HSE06 ΔSCF on r²SCAN geometries predicts that an O atom (neighbours Ga at 1.84 Å (which has 4 O), Zn at 1.93 Å (4 O), In at 2.21 Å (6 O); 3.0 Å from the defect) at an O vacancy (charge +2; the missing O was bonded to 1 Ga and 3 Zn; nearest metals Zn at 2.0 Å, Zn at 2.0 Å, Ga at 2.2 Å, Zn at 2.8 Å and Ga at 3.0 Å) in amorphous indium gallium zinc oxide with an atomic ratio of In:Ga:Zn = 1:3:6 (remark: not checked against measurements; a learned potential made the glass; includes a lasting rearrangement of the glass; without the cell's charged background, about 0.2 eV higher per unit of positive charge) has a core-level O 1s binding-energy shift (relative to its element's mean in the defect-free film) of -0.44 eV.
HSE06 ΔSCF on r²SCAN geometries gives an O atom (of a hydroxyl; neighbours Zn at 2.04 Å (which has 4 O), Zn at 2.11 Å (5 O), Zn at 2.14 Å (4 O); H at 0.974 Å; 0.97 Å from the defect) at interstitial H (charge -1; as a hydroxyl; nearest metals Zn at 2.4 Å, Zn at 2.5 Å, Zn at 2.6 Å, Zn at 2.8 Å and In at 3.3 Å) in amorphous In-Zn oxide (In:Zn = 1:1) (remark: a learned potential made the glass; it may ionize in a larger cell; metals trap two of the electrons, and in HSE06 such forms are almost never as stable as charge +1; without the cell's charged background, about 0.2 eV higher per unit of positive charge) a core-level O 1s binding-energy shift (relative to its element's mean in the defect-free film) of 0.90 eV.
LAK ΔSCF on r²SCAN geometries gives an O atom (neighbours Ga at 1.82 Å (which has 4 O), Zn at 2.07 Å (4 O), Zn at 2.15 Å (5 O), In at 2.22 Å (5 O); 3.13 Å from the defect) at an O vacancy holding one H (charge -1; as H on metal; the missing O was bonded to 2 Ga and 2 Zn; nearest metals Ga at 1.8 Å, Zn at 2.2 Å, Ga at 2.4 Å, Zn at 3.3 Å and Ga at 3.6 Å) in amorphous indium gallium zinc oxide with an atomic ratio of In:Ga:Zn = 1:3:2 (remark: not checked against measurements; a learned potential made the glass; metals trap two of the electrons, and in HSE06 such forms are almost never as stable as charge +1; without the cell's charged background, about 0.2 eV higher per unit of positive charge) a core-level O 1s binding-energy shift (relative to its element's mean in the defect-free film) of -0.95 eV.
LAK ΔSCF on r²SCAN geometries gives the O atom (of those within 4 Å) whose 1s level changes most at interstitial H (charge -1) in amorphous indium gallium zinc oxide with an atomic ratio of In:Ga:Zn = 2:3:1 (remark: not checked against measurements; a learned potential made the glass; without the cell's charged background, about 0.2 eV higher per unit of positive charge; some sites aren't minima in HSE06; some sites include a lasting rearrangement of the glass; most sites probably have a lower form) a core-level O 1s binding-energy shift (relative to its element's mean in the defect-free film, mean over 32 sites) of -0.33 eV, a core-level O 1s binding-energy shift (relative to its element's mean in the defect-free film, lowest of 32 sites) of -1.26 eV, a core-level O 1s binding-energy shift (relative to its element's mean in the defect-free film, highest of 32 sites) of 0.56 eV, a core-level O 1s binding-energy shift (relative to its element's mean in the defect-free film, mean over the 4 sites where it's bonded to 2 In and 1 Ga) of -0.44 eV, a core-level O 1s binding-energy shift (relative to its element's mean in the defect-free film, mean over the 3 sites where it's bonded to 3 In and 1 Ga) of -0.29 eV and a core-level O 1s binding-energy shift (relative to its element's mean in the defect-free film, mean over the 11 sites where it's bonded to 1 In and 2 Ga) of -0.29 eV.